Computed values

| formula | case | functional | result |
|---|---|---|---|
| neutral Te atom interacting with a neutral Hf atom in vacuum | putative electronic ground state | scalar-relativistic r²SCAN | energy of the next electron configuration found above the lowest at 1.4 Å separation 0.78 eV; energy of the next electron configuration found above the lowest at 1.5 Å separation 0.12 eV; energy of the next electron configuration found above the lowest at 1.6 Å separation 0.18 eV; energy of the next electron configuration found above the lowest at 1.8 Å separation 0.19 eV; energy of the next electron configuration found above the lowest at 2 Å separation 0.30 eV; energy of the next electron configuration found above the lowest at 2.2 Å separation 0.31 eV |
| an isolated pair of neutral Al and Tl atoms | lowest electronic state found | scalar-relativistic r²SCAN | energy of the next electron configuration found above the lowest at 0.8 Å separation 0.64 eV; energy of the next electron configuration found above the lowest at 0.9 Å separation 0.57 eV; energy of the next electron configuration found above the lowest at 1 Å separation 0.25 eV; energy of the next electron configuration found above the lowest at 1.1 Å separation 0.71 eV; energy of the next electron configuration found above the lowest at 1.8 Å separation 0.99 eV; energy of the next electron configuration found above the lowest at 2 Å separation 0.95 eV |
| Ni–Ni pair (neutral atoms, isolated) | putative electronic ground state | scalar-relativistic r²SCAN | energy of the next electron configuration found above the lowest at 1.6 Å separation 0.03 eV; energy of the next electron configuration found above the lowest at 1.8 Å separation 0.02 eV; energy of the next electron configuration found above the lowest at 2 Å separation 0.02 eV |
| neutral S atom interacting with a neutral Ar atom in vacuum | putative electronic ground state | scalar-relativistic r²SCAN | energy of the next electron configuration found above the lowest at 2.4 Å separation 0.71 eV; energy of the next electron configuration found above the lowest at 2.6 Å separation 0.64 eV; energy of the next electron configuration found above the lowest at 2.8 Å separation 0.37 eV; energy of the next electron configuration found above the lowest at 3 Å separation 0.21 eV; energy of the next electron configuration found above the lowest at 3.25 Å separation 0.10 eV |
| an isolated pair of neutral Al and Pt atoms | lowest electronic state found | scalar-relativistic r²SCAN | energy of the next electron configuration found above the lowest at 0.9 Å separation 0.98 eV; energy of the next electron configuration found above the lowest at 1 Å separation 0.03 eV; energy of the next electron configuration found above the lowest at 1.1 Å separation 0.84 eV |
| neutral Ar atom interacting with a neutral Hf atom in vacuum | putative electronic ground state | scalar-relativistic r²SCAN | energy of the next electron configuration found above the lowest at 0.7 Å separation 0.09 eV; energy of the next electron configuration found above the lowest at 0.8 Å separation 0.37 eV; energy of the next electron configuration found above the lowest at 0.9 Å separation 0.81 eV; energy of the next electron configuration found above the lowest at 1 Å separation 0.01 eV; energy of the next electron configuration found above the lowest at 1.1 Å separation 0.46 eV; energy of the next electron configuration found above the lowest at 1.2 Å separation 0.63 eV |
| neutral B atom interacting with a neutral Ir atom in vacuum | putative electronic ground state | scalar-relativistic r²SCAN | energy of the next electron configuration found above the lowest at 0.2 Å separation 0.02 eV; energy of the next electron configuration found above the lowest at 0.25 Å separation 0.08 eV; energy of the next electron configuration found above the lowest at 0.3 Å separation 0.33 eV; energy of the next electron configuration found above the lowest at 0.35 Å separation 0.74 eV; energy of the next electron configuration found above the lowest at 0.9 Å separation 0.42 eV; energy of the next electron configuration found above the lowest at 1.2 Å separation 0.98 eV |
| an isolated pair of neutral Ni and Ge atoms | lowest electronic state found | scalar-relativistic r²SCAN | energy of the next electron configuration found above the lowest at 1.3 Å separation 0.05 eV; energy of the next electron configuration found above the lowest at 1.4 Å separation 0.27 eV; energy of the next electron configuration found above the lowest at 1.5 Å separation 0.49 eV; energy of the next electron configuration found above the lowest at 1.6 Å separation 0.64 eV; energy of the next electron configuration found above the lowest at 1.8 Å separation 0.75 eV; energy of the next electron configuration found above the lowest at 2 Å separation 0.49 eV |
| neutral F atom interacting with a neutral Kr atom in vacuum | putative electronic ground state | scalar-relativistic r²SCAN | energy of the next electron configuration found above the lowest at 0.25 Å separation 0.74 eV; energy of the next electron configuration found above the lowest at 2.4 Å separation 0.78 eV |
| neutral Cd atom interacting with a neutral W atom in vacuum | putative electronic ground state | scalar-relativistic r²SCAN | energy of the next electron configuration found above the lowest at 0.9 Å separation 0.36 eV; energy of the next electron configuration found above the lowest at 1 Å separation 0.13 eV; energy of the next electron configuration found above the lowest at 1.1 Å separation 0.15 eV; energy of the next electron configuration found above the lowest at 1.2 Å separation 0.51 eV; energy of the next electron configuration found above the lowest at 1.3 Å separation 0.95 eV; energy of the next electron configuration found above the lowest at 1.4 Å separation 0.42 eV |
| an isolated pair of neutral Ga and Pb atoms | lowest electronic state found | scalar-relativistic r²SCAN | energy of the next electron configuration found above the lowest at 1.8 Å separation 0.79 eV; energy of the next electron configuration found above the lowest at 2 Å separation 0.10 eV; energy of the next electron configuration found above the lowest at 2.2 Å separation 0.43 eV; energy of the next electron configuration found above the lowest at 2.4 Å separation 0.84 eV |
| neutral Zr atom interacting with a neutral Sn atom in vacuum | putative electronic ground state | scalar-relativistic r²SCAN | energy of the next electron configuration found above the lowest at 0.3 Å separation 0.09 eV; energy of the next electron configuration found above the lowest at 0.35 Å separation 0.16 eV; energy of the next electron configuration found above the lowest at 0.4 Å separation 0.22 eV; energy of the next electron configuration found above the lowest at 0.45 Å separation 0.64 eV; energy of the next electron configuration found above the lowest at 0.6 Å separation 0.02 eV; energy of the next electron configuration found above the lowest at 0.7 Å separation 0.28 eV |
| neutral Ar atom interacting with a neutral Se atom in vacuum | putative electronic ground state | scalar-relativistic r²SCAN | energy of the next electron configuration found above the lowest at 0.25 Å separation 0.07 eV; energy of the next electron configuration found above the lowest at 0.3 Å separation 0.96 eV; energy of the next electron configuration found above the lowest at 0.35 Å separation 0.97 eV; energy of the next electron configuration found above the lowest at 0.4 Å separation 0.38 eV; energy of the next electron configuration found above the lowest at 0.45 Å separation 0.03 eV; energy of the next electron configuration found above the lowest at 0.7 Å separation 0.85 eV |
| an isolated pair of neutral Ti and Zn atoms | lowest electronic state found | scalar-relativistic r²SCAN | energy of the next electron configuration found above the lowest at 2.2 Å separation 0.29 eV; energy of the next electron configuration found above the lowest at 2.4 Å separation 0.18 eV |
| neutral Be atom interacting with a neutral Ba atom in vacuum | putative electronic ground state | scalar-relativistic r²SCAN | energy of the next electron configuration found above the lowest at 2 Å separation 0.51 eV; energy of the next electron configuration found above the lowest at 2.2 Å separation 0.69 eV; energy of the next electron configuration found above the lowest at 2.4 Å separation 0.44 eV; energy of the next electron configuration found above the lowest at 2.6 Å separation 0.08 eV |
| neutral Mn atom interacting with a neutral Fe atom in vacuum | putative electronic ground state | scalar-relativistic r²SCAN | energy of the next electron configuration found above the lowest at 0.8 Å separation 0.14 eV; energy of the next electron configuration found above the lowest at 0.9 Å separation 0.20 eV; energy of the next electron configuration found above the lowest at 1 Å separation 0.04 eV; energy of the next electron configuration found above the lowest at 1.1 Å separation 0.18 eV; energy of the next electron configuration found above the lowest at 1.2 Å separation 0.33 eV; energy of the next electron configuration found above the lowest at 1.3 Å separation 0.13 eV |
| neutral Cr atom interacting with a neutral Zn atom in vacuum | putative electronic ground state | scalar-relativistic r²SCAN | energy of the next electron configuration found above the lowest at 1.1 Å separation 0.01 eV; energy of the next electron configuration found above the lowest at 1.2 Å separation 0.19 eV; energy of the next electron configuration found above the lowest at 1.3 Å separation 0.10 eV; energy of the next electron configuration found above the lowest at 1.4 Å separation 0.12 eV; energy of the next electron configuration found above the lowest at 1.5 Å separation 0.38 eV; energy of the next electron configuration found above the lowest at 1.6 Å separation 0.61 eV |
| an isolated pair of neutral O and Ar atoms | lowest electronic state found | scalar-relativistic r²SCAN | energy of the next electron configuration found above the lowest at 0.1 Å separation 0.14 eV; energy of the next electron configuration found above the lowest at 0.125 Å separation 0.16 eV; energy of the next electron configuration found above the lowest at 0.15 Å separation 0.56 eV; energy of the next electron configuration found above the lowest at 0.2 Å separation 0.11 eV; energy of the next electron configuration found above the lowest at 0.25 Å separation 0.27 eV; energy of the next electron configuration found above the lowest at 0.3 Å separation 0.37 eV |
| neutral W atom interacting with a neutral Hg atom in vacuum | putative electronic ground state | scalar-relativistic r²SCAN | energy of the next electron configuration found above the lowest at 2 Å separation 0.37 eV; energy of the next electron configuration found above the lowest at 2.2 Å separation 0.56 eV; energy of the next electron configuration found above the lowest at 2.8 Å separation 0.68 eV |
| an isolated pair of neutral Mg and Ca atoms | lowest electronic state found | scalar-relativistic r²SCAN | energy of the next electron configuration found above the lowest at 2.4 Å separation 0.38 eV; energy of the next electron configuration found above the lowest at 2.6 Å separation 0.28 eV; energy of the next electron configuration found above the lowest at 2.8 Å separation 0.01 eV; energy of the next electron configuration found above the lowest at 3 Å separation 0.24 eV; energy of the next electron configuration found above the lowest at 3.25 Å separation 0.49 eV; energy of the next electron configuration found above the lowest at 3.5 Å separation 0.71 eV |
| neutral Br atom interacting with a neutral Sb atom in vacuum | putative electronic ground state | scalar-relativistic r²SCAN | energy of the next electron configuration found above the lowest at 0.3 Å separation 0.98 eV; energy of the next electron configuration found above the lowest at 0.35 Å separation 0.04 eV; energy of the next electron configuration found above the lowest at 0.4 Å separation 0.13 eV; energy of the next electron configuration found above the lowest at 0.6 Å separation 0.14 eV; energy of the next electron configuration found above the lowest at 0.7 Å separation 0.82 eV |
| neutral Ca atom interacting with a neutral Hg atom in vacuum | putative electronic ground state | scalar-relativistic r²SCAN | energy of the next electron configuration found above the lowest at 1.6 Å separation 0.18 eV; energy of the next electron configuration found above the lowest at 1.8 Å separation 0.23 eV; energy of the next electron configuration found above the lowest at 2 Å separation 0.55 eV; energy of the next electron configuration found above the lowest at 2.2 Å separation 0.29 eV; energy of the next electron configuration found above the lowest at 2.4 Å separation 0.02 eV; energy of the next electron configuration found above the lowest at 2.6 Å separation 0.23 eV |
| neutral Li atom interacting with a neutral Ag atom in vacuum | putative electronic ground state | scalar-relativistic r²SCAN | energy of the next electron configuration found above the lowest at 0.8 Å separation 0.44 eV; energy of the next electron configuration found above the lowest at 0.9 Å separation 0.69 eV |
| neutral He atom interacting with a neutral Rb atom in vacuum | putative electronic ground state | scalar-relativistic r²SCAN | energy of the next electron configuration found above the lowest at 0.3 Å separation 0.52 eV; energy of the next electron configuration found above the lowest at 0.35 Å separation 0.67 eV; energy of the next electron configuration found above the lowest at 0.4 Å separation 0.92 eV |